First-principles data

When orthorhombic lutetium magnesium selenide (Lu2MgSe4) [Imma] is calculated with r2SCAN+rVV10, the bulk elastic modulus is 55 GPa. We ran PBE on Rb2Hg3Te4 [Ibam] and found that its volumetric mass density is 6.04 g/cc, its signed distance to the hull of all other phases (positive above) is 12 meV atom⁻¹ and its E_coh is 1.80 eV atom⁻¹. We ran r2SCAN on tetragonal scandium cobalt boride (ScCo2B2) [I4/mmm] and found that its cell volume per atom is 10.1 Å^3/atom. When monoclinic silver magnesium hafnium oxide (Ag2MgHfO4) [C2/c] is calculated with PBE, the cell volume per atom is 14.0 Å^3/atom. When Ti7O9 [C2/m] is calculated with r2SCAN+U, the total magnetic moment per atom is 0.00 μ_B/atom. When tetragonal rubidium lithium manganese chloride (Rb2LiMnCl6) [I4/mmm] is calculated with r2SCAN+U+rVV10, the total magnetic moment per atom is 0.40 μ_B/atom. We ran r2SCAN on RbPd2Bi [R-3m] and found that its E_form is -0.27 eV atom⁻¹. When LuAgF4 [I4/mcm] is calculated with r2SCAN, the E_form is -3.29 eV atom⁻¹. When monoclinic lithium bismuth oxide (LiBiO2) [Cc] is calculated with r2SCAN+rVV10, the E_form is -1.54 eV atom⁻¹. When cubic BaBiHfO6Sc [F-43m] is calculated with HSE06, the computed direct gap E_g^dir is 2.13 eV. When Ba3GaO3(BO3) [P-3] (no spin) is calculated with r2SCAN+U, the volumetric mass density is 4.89 g/cc. When hexagonal LaAuBi intermetallic [P6_3/mmc] (spin polarization neglected) is calculated with PBE, the E_form is -0.84 eV atom⁻¹.